Computed values

Compound & Case & Method & Remark & Result \\
\hline
a-SiO2 slab with 4.1 surface OH per nm² & reaction O-[C3H9Si]* + AlHMe2 → O-AlHMe* + [C3H9Si]Me (AlHMe2 = hydridodimethylaluminium) at a full inhibitor layer of (dimethylamino)trimethylsilane (bound by SiMe3(NMe2) + H* → SiC3H9* + C2H7N; 2.8 per nm²), 1.45 nm² surface unit cell & r2SCAN+rVV10 & one patch of a glass that a learned potential made; the slab has a lower form & length of the reacting Si–C bond in the transition-state structure 2.35 Å; length of the reacting Al–O bond in the transition-state structure 1.80 Å; length of the reacting Si–O bond in the transition-state structure 2.02 Å; length of the reacting Al–C bond in the transition-state structure 2.05 Å \\
bare cubic TaN(100), distorted & bis(ethylbenzene)molybdenum adsorbed, 1.54 nm² surface unit cell & transition-state theory on rev-vdW-DF2//r2SCAN+rVV10 & not checked against measurements; a structure isn't fully relaxed; its electronic state is in doubt; the adsorbed molecule has a nearly broken bond; the ideal slab's distortion is peculiar to this cell & activation energy for molecular desorption from the Arrhenius equation at 250 °C 1.17 eV; common logarithm of k_des in s⁻¹ for the molecularly adsorbed species leaving intact at 150 °C 5.1; common logarithm of k_des in s⁻¹ for the molecularly adsorbed species leaving intact at 250 °C 7.8; common logarithm of k_des in s⁻¹ for the molecularly adsorbed species leaving intact at 350 °C 9.6; common logarithm of k_des in s⁻¹ for the molecularly adsorbed species leaving intact at 450 °C 10.9 \\
a-HfO2 slab with 6.7 surface OH per nm² & HfCl4 adsorbed on a full inhibitor layer of butylamine (bound by BuNH2 + OH* → C4H10N* + H2O; 4.2 per nm²), surface cell area 1.19 nm², p = 10 Pa & transition-state theory on HSE06-D3(BJ)//r2SCAN+rVV10 & not checked against measurements; it binds more strongly between the inhibitors; one patch of a glass that a learned potential made; rates may be too high at low temperature; with estimated vibrations & lg θ_eq for molecular adsorption at 250 °C, with no reactions considered -5.3 \\
bare Ru(0001) & reaction Hf(MeCp)2Me2 → HfC7H10* + C6H7* + CH3* (in which further bonds part too; Hf(MeCp)2Me2 = dimethylbis(methylcyclopentadienyl)hafnium), 1.57 nm² cell & rev-vdW-DF2//r2SCAN+rVV10 & r2SCAN+rVV10 missed its lab check on barriers; a higher saddle may lie on the way; a lower path may exist; other bonds change too; the saddle may be that of another motion & energy of the transition state with respect to the separated reactants -2.35 eV \\
pristine Cu(111) & reaction [C4H9S]* + AlEt3 → Et* + [C4H9S]AlEt2 (AlEt3 = triethylaluminium) at a full inhibitor layer of butanethiol (bound by BuSH → C4H9S* + ½ H2; 6.1 per nm²), 1.48 nm² surface unit cell & r2SCAN+rVV10 & a surface atom is drawn up, over an unknown barrier; an inhibitor lifts off the surface, over an unknown barrier; an unconfirmed saddle & Bader partial charge on the reacting Cu atom in the transition-state structure 0.46 e; Bader partial charge on the reacting S atom in the transition-state structure -0.80 e; Bader partial charge on the reacting Al atom in the transition-state structure 2.33 e; Bader partial charge on the reacting C atom in the transition-state structure -0.60 e \\
pristine W(110) & WF6 adsorbed on a full inhibitor layer of bis(dimethylamino)dimethylsilane (bound by SiMe2(NMe2)2 → SiC4H12N* + C2H6N*; 1.3 per nm²), less one molecule per cell,, surface cell area 1.48 nm², p = 10 Pa & transition-state theory on r2SCAN+rVV10 & not checked against measurements; with estimated vibrations & lg θ_eq for molecular adsorption at 400 °C, with no reactions considered 0.0 \\
TiN (100), bare & reaction Ru(tmm)(CO)3 → Ru(tmm)(CO)2* + CO* (Ru(tmm)(CO)3 = tricarbonyl(trimethylenemethane)ruthenium) at a full inhibitor layer of iodoethane (bound by EtI → C2H5* + I*; 1.7 per nm²), 1.78 nm² surface unit cell & optB88-vdW//r2SCAN+rVV10 & not checked against measurements; an unconfirmed saddle; its electronic state is in doubt & activation energy from the adsorbed state 1.07 eV \\
Si0.5Ge0.5(100)-(2×1):H (1 H per dimer atom) & reaction Si-H* + GeCl4 → Si-Cl* + GeHCl3, surface cell area 1.22 nm², p = 10 Pa & transition-state theory on rev-vdW-DF2//r2SCAN+rVV10 & this method missed its lab check on sticking probabilities; one random arrangement of the alloy; with estimated vibrations & log10 of the net rate per site in s⁻¹ at 150 °C, ignoring competing reactions -9.9; log10 of the net rate per site in s⁻¹ at 250 °C, ignoring competing reactions -7.9; log10 of the net rate per site in s⁻¹ at 350 °C, ignoring competing reactions -6.5; log10 of the net rate per site in s⁻¹ at 450 °C, ignoring competing reactions -5.5 \\
pristine Co(0001) & reaction Ru(PhEt)(Et-chd) → Ru(Et-chd)* + PhEt* (Ru(PhEt)(Et-chd) = (1-ethyl-1,4-cyclohexadiene)(ethylbenzene)ruthenium), 1.47 nm² surface unit cell & r2SCAN+rVV10 & this method missed its lab check on barriers; from a constrained structure, not a true saddle; the adsorbed molecule has a nearly broken bond & activation energy from the adsorbed state 0.14 eV \\
disordered RuO2 layer on Ru(0001), with 3.8 OH per nm² (a model of ruthenium's native oxide), carrying the product of O-H* + MoOCl4 → O-MoOCl3* + HCl & reaction MoOCl3* + H2 → MoHCl3(OH)*, surface cell area 1.57 nm², p = 10 Pa & transition-state theory on optB88-vdW//r2SCAN+rVV10 & not checked against measurements; its electronic state is in doubt; one patch of a glass that a learned potential made; the product can fall back, so it assumes a further step that takes 1 s; with estimated vibrations & log10 of the net rate per site in s⁻¹ at 150 °C, ignoring competing reactions -17.2; log10 of the net rate per site in s⁻¹ at 250 °C, ignoring competing reactions -16.2; log10 of the net rate per site in s⁻¹ at 350 °C, ignoring competing reactions -15.5; log10 of the net rate per site in s⁻¹ at 450 °C, ignoring competing reactions -15.0 \\
(110)-oriented Mo with a (2×1) superstructure of O in threefold hollows (one O per two surface Mo atoms) & reaction Hf(NMe2)4 → C8H23HfN4* + H* (by C-H scission, on the surface's metal atoms; Hf(NMe2)4 = tetrakis(dimethylamido)hafnium) at a full inhibitor layer of aniline (bound by aniline → C6H6N* + ½ H2; 3.9 per nm²), surface cell area 1.82 nm², p = 10 Pa & transition-state theory on optB88-vdW//r2SCAN+rVV10 & not checked against measurements; a product has no bond to the surface, and might desorb; assumes that the H is carried off; the inhibitors move aside, over an unknown barrier; with estimated vibrations & log10 of the net rate per site in s⁻¹ at 150 °C, ignoring competing reactions -15.8; log10 of the net rate per site in s⁻¹ at 250 °C, ignoring competing reactions -14.2; log10 of the net rate per site in s⁻¹ at 350 °C, ignoring competing reactions -13.1 \\
amorphous Si3N4 with 4.3 NH2 and 4.3 NH per nm² & reaction Ru(tmm)(CO)3 → Ru(tmm)(CO)2* + CO (Ru(tmm)(CO)3 = tricarbonyl(trimethylenemethane)ruthenium) at a full inhibitor layer of pinacolborane (bound by HBpin + H* → BC6H12O2* + H2; 1.7 per nm²), less one molecule per cell,, 1.16 nm² cell & r2SCAN+rVV10 & an unconfirmed saddle; one patch of a glass that a learned potential made; the slab has a lower form & length of the reacting Ru–N bond in the transition-state structure 2.81 Å; length of the reacting Ru–C bond in the transition-state structure 2.57 Å \\